Computed values

orthorhombic NiPtCo(100) [Imm2, #44], 5.3 Å slab
functional: SevenNet-l3i5 (machine-learned potential)
surface energy: 2.44 J/m²

RbYCdAs2 [Cmc21], (010) surface, 15.0 Å film
functional: PBE+rVV10L
remark: doubtful: it includes the strain energy of another functional's geometry
surface energy: 1.02 J/m²

WC-type niobium nitride(11-20) [P-6m2, #187], 8.8 Å slab
functional: DFT (PBEsol)
surface energy: 3.22 J/m²

tetragonal SnTiSr2O6(100) [P4/mbm, #127], 8.5 Å slab
functional: SevenNet-l3i5 (machine-learned potential)
surface energy: 0.99 J/m²

tetragonal GaIn3Te4(100) [I-42m, #121], 8.3 Å slab
functional: DFT (PBE)
remark: doubtful: it includes the strain energy of another functional's geometry
surface energy: 0.12 J/m²

Zn2SeS [P3m1], (11-20) surface, 5.8 Å film
functional: r2SCAN meta-GGA
surface energy: 0.45 J/m²

hexagonal sodium antimonide(0001) [P63/mmc, #194], 19.1 Å slab
functional: DFT-LDA
remark: doubtful: it includes the strain energy of another functional's geometry
surface energy: 0.32 J/m²

hexagonal iron selenide(10-10), 6.6 Å slab
functional: CHGNet 0.3.0 (machine-learned potential)
surface energy: 0.36 J/m²

trigonal Pd2Rh(0001) [P-3m1, #164], 20.2 Å slab
functional: r2SCAN meta-GGA
remark: doubtful: it includes the strain energy of another functional's geometry
surface energy: 1.54 J/m²

orthorhombic lithium metagermanate(100) [Cmc21, #36], 14.4 Å slab
functional: MACE-MPA-0+D3(BJ) (machine-learned potential)
surface energy: 0.89 J/m²

rhombohedral HgCdSSe(11-20) [R3m, #160], 6.4 Å slab
functional: r2SCAN meta-GGA
surface energy: 0.32 J/m²

alpha-tungsten disilicide(001), 11.8 Å slab
functional: PW91
remark: doubtful: it includes the strain energy of another functional's geometry
surface energy: 2.42 J/m²

monoclinic AlGaS3(001) [C2/m, #12], 6.9 Å slab
functional: PET-OMat-S+D3(BJ) (machine-learned potential)
surface energy: 0.83 J/m²

orthorhombic LiC(010) [Immm, #71], 9.6 Å slab
functional: DFT (PBE)
remark: doubtful: it includes the strain energy of another functional's geometry
surface energy: 0.93 J/m²

trigonal GaIn2N3(11-20) [P3m1, #156], 3.4 Å slab
functional: PBE+D3(BJ)
remark: doubtful: it includes the strain energy of another functional's geometry
surface energy: 1.36 J/m²

In2AlP2Sb [Imm2], (100) surface, 8.4 Å film
functional: DFT (PBEsol)
surface energy: 0.58 J/m²